| formula | system | theory | remark | result |
|---|---|---|---|---|
| gallium arsenide | platinum substitutional on gallium, charge -2, spin 1/2, about Cs symmetry, nucleus: As with 1 Pt at 2.42 Å and 3 Ga at 2.43 to 2.44 Å, 2.42 Å from the atom with the most spin | PBEsol on HSE06 geometries | rough, as it's sensitive to the k-mesh | eQV_zz/h at the ⁷⁵As nucleus -5.60 MHz |
| gallium nitride | pair made of an arsenic substitutional on nitrogen and a zinc substitutional on gallium, charge 0, spin 1/2, about Cs symmetry, nucleus: As with 3 Ga at 2.28 to 2.29 Å and 1 Zn at 2.37 Å, part of the defect and with the most spin | r2SCAN on HSE06 geometries | - | eQV_zz/h at the ⁷⁵As nucleus 194 MHz; Voronoi spin population of the atom 0.434 electrons |